Simulation summary

[r²SCAN on r²SCAN+rVV10 geometries] α-cristobalite SiO2(101) with 4.9 Q³ silanols/nm², surface O atom (bonded to H and Si, and to Al of the adsorbate; donating an H bond to O; 0.1 Å below the adsorbate-free surface's top heavy atom) beside intact adsorbed AlMe2Cl, coverage 0.61 per nm²: ground-state partial charge on O from Bader analysis = -1.55 e, O Bader charge (core-hole state, incl. hole charge) = -0.99 e
[r²SCAN] cubic ZnSe [F-43m], full 60° dislocation, Burgers vector 1/2⟨110⟩, line along ⟨110⟩, glide plane (111), lowest core structure found, dipole array with cores 19 Å apart (remark: not checked against measurements): minimum Voronoi atomic volume deviation from the bulk value in the Zn dislocation core = -9.9 %, most positive relative deviation of an atom's Voronoi cell volume from its bulk value at the Zn core = 17.3 %
[r²SCAN + Landauer transport] the asymmetric 61.9° grain boundary (1 -5 5)/(-7 -1 1) (Σ17) in L12 Al3Lu (remark: this method missed its lab check on pure metals' clean boundaries; may depend on the cell's size): RA product = 1.78 fΩ m², mean reflection coefficient for electrons arriving from the (1 -5 5) grain = 50.1 %, mean reflection coefficient for electrons arriving from the (-7 -1 1) grain = 50.7 %, conductance per area from the Landauer formula = 0.2825 ×10¹⁵ S/m²
[r²SCAN+rVV10] wurtzite AlN alloyed with Zn and Si at 8.33% and 8.33% of the cation sites, respectively, (0001) film at -1% biaxial strain, one quasi-random Al40Zn4Si4N48 cell: Bader charge of Al (average) = 2.50 e, Bader charge of Zn (average) = 1.10 e, Bader charge of Si (average) = 3.15 e, Bader charge of N (average) = -2.44 e
[r²SCAN-D4//PBE0-D3(BJ)] gas-phase reaction Re(CF3)(CO)5 → Re(CO)5 + CF3: reaction enthalpy for bond cleavage at 298 K = 249.9 kJ/mol
[ωB97M-V//ωB97X-D3(BJ)] the gas-phase dissociative electron attachment e⁻ + LaCl3(NH3) → LaCl3⁻ + NH3 (remark: not checked against measurements): thermochemical threshold at 0 K = -0.12 eV
[PBE0-D3(BJ)] gas-phase reaction Sn(OiPr)2 → Sn(OH)(OiPr) + propene (remark: not checked against measurements): one-step enthalpic barrier at 298 K = 247.9 kJ/mol, entropy of activation at 298 K and 1 bar (one step) = 14 J/(mol K)
[rev-vdW-DF2//r²SCAN+rVV10] LaCl3 (10-10), reaction LaH3* → La vacancy + LaH3(g) at a top La atom (originally bonded to 8 Cl), 1.96 nm² cell (remark: not checked against measurements): energy change on desorption of the etch product = 5.22 eV
[r²SCAN+rVV10] clean copper (111) surface, full inhibitor layer of butanethiol (bound by BuSH → C4H9S* + ½ H2), 1.48 nm² cell, 6.1 molecules per nm²: electronic work function (eWF) = 2.96 eV
[transition-state theory on HSE06-D3(BJ)//r²SCAN+rVV10] otherwise H-covered Si(001) with a (2×1) reconstruction, reaction SiHCl3(g) → SiHCl2* + Cl* (dissociative adsorption) at neighbouring atoms of two dimers in one row (bare Ge and bare Ge), 2.36 nm² cell (remark: r2SCAN+rVV10 missed its lab check on barriers): log10(k/s⁻¹) from the adsorbed state at 800 °C = 10.6, log10(k/s⁻¹) from the adsorbed state at 1000 °C = 10.8
[PBE0-D3(BJ)/SMD//B3LYP-D4] aqueous cleavage of the B-N bond of B(OH)2-NHBH2 (a cluster model of boron nitride) by HF, 3 further explicit waters, etchant at 1 mol/L, associative path (remark: this method missed its lab check): Gibbs energy of activation at 25 °C taken as the largest increase from the reactants or any preceding minimum = 63.9 kJ/mol, base-10 logarithm of the per-bond Eyring rate in s⁻¹ at 25 °C and an etchant concentration of 1 mol L⁻¹ = 1.6
[r²SCAN] amorphous 1:1:2 indium-gallium-zinc oxide, In atom (bonded to 6 O; 2.75 Å from the defect) at interstitial H (charge -1; as a hydroxyl; nearest metals Zn at 2.4 Å, Zn at 2.5 Å, In at 2.7 Å, Zn at 2.8 Å and Zn at 3.3 Å) (remark: such values missed their lab check, which had only other elements; a learned potential made the glass; metals trap two of the electrons, and in HSE06 such forms are almost never as stable as charge +1; includes a lasting rearrangement of the glass): ¹¹⁵In quadrupole coupling C_Q (eQV_zz/h) = -193 MHz, EFG asymmetry parameter η = 0.49